Calculated properties

Ta$_5$MoIr$_6$ (space group Pm)
functional: DFT-r2SCAN
mean interatomic distance between molybdenum and its 12 nearest neighbouring atoms: 2.796 Å
mean interatomic distance between tantalum and its 12 nearest neighbouring atoms: 2.822 Å

Mo$_3$WRu$_{10}$Cu$_2$ (space group Imm2)
functional: DFT-r2SCAN
mean interatomic distance between molybdenum and its 12 nearest neighbouring atoms: 2.694 Å

ordered Mo$_{0.5}$W$_{0.5}$Pt$_2$ (space group C2/m)
functional: DFT-r2SCAN
mean interatomic distance between molybdenum and its 12 nearest neighbouring atoms: 2.775 Å